Crystal	Symmetry	System	Method	Average κ_L at 300 K (HSE06, BTE) [W m-1 K-1]	Lattice thermal conductivity along the least conductive direction at 300 K (BTE, HSE06) [W m-1 K-1]	κ_ph anisotropy ratio (max/min, 300 K, HSE06-BTE)	Mean relative phonon linewidth at 300 K (BTE, HSE06) [%]	Relative coherence contribution to the lattice thermal conductivity at 300 K (BTE, HSE06) [%]
SrPbO2	P21/m	temperature: 300	Boltzmann equation in the hybrid HSE06+D3	4.54	1.42	5.75	3.08	3.98